crystal; symmetry; case; functional; remark; result
amorphous InGaZnO4; -; "O atom (bonded to 1 In, 2 Ga and 1 Zn; 3.89 Å from the defect) at interstitial H (charge -1; as a hydroxyl; nearest metals Zn at 2.4 Å, Zn at 2.4 Å, Zn at 2.5 Å, In at 2.7 Å and Ga at 2.8 Å)"; LAK on r2SCAN geometries; "such values missed their lab check; a learned potential made the glass; metals trap two of the electrons, and in HSE06 such forms are almost never as stable as charge +1; includes a lasting rearrangement of the glass"; C_Q(¹⁷O) 3.17 MHz
supported Rh_6 cluster on bare GaN(10-10); -; most stable configuration found, no reaction with the surface; PBEsol; "the same calculation in r2SCAN+rVV10 missed its lab check; a larger cell may hold a lower, longer shape; the flat form isn't level"; "energy released per atom when isolated adatoms aggregate into the cluster (positive if exothermic) 1.27 eV; detachment energy of one atom to an isolated adatom 1.84 eV; E_f/atom, referenced to the bulk metal 1.65 eV; mean adsorption energy per atom relative to free atoms (positive = exothermic) 5.02 eV; energy required to break up into separate 4- and 2-atom clusters on the surface 2.01 eV; energy required to break up into separate 3- and 3-atom clusters on the surface 2.13 eV"
gas-phase reaction GeH3(nPr) → GeH4 + propene; -; -; transition-state theory on r2SCAN-D4//ωB97M-V; not checked against measurements; "decadic logarithm of k∞ in s⁻¹ at a temperature of 200 °C -21.2; decadic logarithm of k∞ in s⁻¹ at a temperature of 300 °C -15.2; decadic logarithm of k∞ in s⁻¹ at a temperature of 400 °C -10.9"
CH3I on Al-terminated γ-TiAl(110); -; -; r2SCAN+rVV10//rev-vdW-DF2; "the same calculation in rev-vdW-DF2 missed its lab check on binding energies; the slab's lower magnetic state isn't used"; "adsorption Gibbs free energy ΔG_ads(T, p) at T = 200 °C and p = 10 Pa, harmonic approximation 0.64 eV; adsorption Gibbs free energy ΔG_ads(T, p) at T = 300 °C and p = 10 Pa, harmonic approximation 0.86 eV; adsorption Gibbs free energy ΔG_ads(T, p) at T = 400 °C and p = 10 Pa, harmonic approximation 1.07 eV"
monoclinic HfO2; P21/c; C on O's site next to C on O's site, charge -1, spin 1/2, on the O site with 4 Hf at a mean 2.20 Å and the O site with 3 Hf at a mean 2.08 Å, about C1 symmetry, nucleus: Hf with 6 O at 2.07 to 2.27 Å and 1 C at 2.35 Å, 3.7 Å from the atom with the most spin; r2SCAN on HSE06 geometries; -; integrated spin magnetization in the atom's Voronoi volume 0.053 electrons
hydrogenated amorphous silicon-carbon alloy (a-SiC:H) with 42 at.% H (model composition Si40C44H60); -; one Kr atom, at the minimum-energy site of one simulation cell, centre 2.44 Å from the closest atom of the guest-free glass, closest contact Kr···H = 2.59 Å; rev-vdW-DF2 on r2SCAN+rVV10 geometries; "not checked against measurements; the glass is a bond-switching model"; E_sol (vs. free gas, < 0 if bound) -0.05 eV
orthorhombic zirconium silicide ZrSi2; Cmcm; substitutional Zr on the Si sublattice paired with a single Si vacancy; RPBE + transition-state theory with r2SCAN vibrations; the same calculation in r2SCAN missed its lab check on diffusion in compounds; log10 of the defect diffusion coefficient along the c axis in cm²/s at 300 °C -18.2
Ru self-diffusion along the (21-31) twin boundary in hcp Ru; -; -; PBEsol; the same calculation in r2SCAN missed its lab check; "activation energy Q for diffusion parallel to [-12-1-3], incl. any defect formation 2.37 eV; activation energy including any defect formation (in the plane, perpendicular to [-12-1-3]) 2.37 eV; minimum activation energy over directions, referenced to bulk diffusion -3.20 eV"
clean RuAl(110) slab; -; Si atom (bonded to 2 Cl, and to 2 Ru of the surface) of intact adsorbed SiCl2, surface concentration Γ = 1.00 nm⁻²; r2SCAN on r2SCAN+rVV10 geometries; at best metastable, as a reacted form is lower; "ground-state QTAIM charge of Si 1.58 e; QTAIM charge of Si in the presence of the core hole, including the hole's charge 0.65 e; extra electrons in the adsorbate's Bader volumes with the core hole relative to the ground state (overestimate of charge transfer) 1.50"
zinc blende SiGe; F-43m; phosphorus–vacancy complex (P_{Ge}–Vac_{Si}), an ordered alloy, charge -1, spin 1, about C3v symmetry, nucleus: Si with 4 Ge at 2.40 Å, 6.17 Å from the atom with the most spin, mean of 3 alike; DD-PBE0 on HSE06 geometries; the ground state is unsure; integrated spin magnetization in the atom's Voronoi volume 0.012 electrons
tetragonal lanthanum ruthenium boride LaRu4B4; P4_2/n; r2SCAN-relaxed structure; PBEsol + Boltzmann transport with a constant mean free path; the same calculation in r2SCAN missed its lab check; "normal Hall coefficient at 295 K (low field along a, negative for n-type conduction) 6.03 ×10⁻¹⁰ m³/C; low-field ordinary Hall coeff. (295 K, B ∥ c, n-type negative) 1.76 ×10⁻¹⁰ m³/C; ordinary R_H at 295 K (low-field limit, directional average, negative if electron-like) 4.61 ×10⁻¹⁰ m³/C"
free pair of neutral hydrogen and calcium atoms; -; lowest-lying state found, classical elastic scattering, repulsive part of the interaction, vs. relative kinetic energy; scalar-relativistic PBE0; not checked against measurements; "momentum-transfer cross section at 100 eV 0.834 Å²; momentum-transfer cross section at 300 eV 0.352 Å²; momentum-transfer cross section at 1000 eV 0.102 Å²; momentum-transfer cross section at 3000 eV 0.0267 Å²"